1. stibiocolumbite (NbSbO₄), native Nb interstitial: hybrid DFT (HSE06) (remark: further charges may be stable) (4+/5+) CTL above the VBM 2.60 eV, (4+/5+) CTL below the CBM 1.12 eV, (0/4+) CTL above the VBM 2.68 eV, (0/4+) CTL below the CBM 1.05 eV, (-/0) CTL above the VBM 3.10 eV, (-/0) CTL below the CBM 0.62 eV
2. TbHo₃S₆ (space group P2₁/m), S vacancy, 2e (0.11, 0.25, 0.96), under optimal growth conditions for forming this defect: r²SCAN with HSE06 band edges (remark: further charges may be stable) defect formation energy ΔH_D,q (q = +2, E_F = E_V) -1.93 eV, defect formation energy ΔH_D,q (q = +1, E_F = E_V) -0.18 eV, defect formation energy ΔH_D,q (q = 0, E_F = E_V) 1.68 eV
3. Sc₃SiS₂(011) surface (space group Immm), a half layer of Sc termination above S, Sc and Si: DFT (r2SCAN) WF 2.19 eV
4. Sb₂PoSe₂ (space group R3m): r²SCAN+rVV10 area-normalized exfoliation energy 25.9 meV/Å^2, exfoliation energy 78 meV/atom, electrostatic potential step across the monolayer 1.01 eV, monolayer thickness between outermost atomic centers 7.00 Å
5. Sn₂P₂Se₆ (space group P2₁/c), Se vacancy, 4e (0.1, 0.19, 0.94), under optimal growth conditions for forming this defect: r²SCAN+rVV10 with HSE06 band edges formation energy with the Fermi level at midgap 0.52 eV
6. TeSe5 (space group C2), Sb on Se's site, site 2b at 0 0.95 0.5, in the growth that favours it most: r²SCAN+rVV10 with HSE06 band edges formation energy with the Fermi level at midgap 0.70 eV
7. La2S3 (space group Pnma), O on S's site, site 4c at 0.01 0.25 0.39, in the growth that favours it most: r²SCAN+rVV10 with HSE06 band edges formation energy with the Fermi level at midgap 1.36 eV
8. MgGa₄O₇ (space group C2/c): r²SCAN with HSE06 band edges p-type Fermi-level pinning energy relative to the valence band maximum 2.31 eV, n-type Fermi-level limit below the conduction band edge -0.20 eV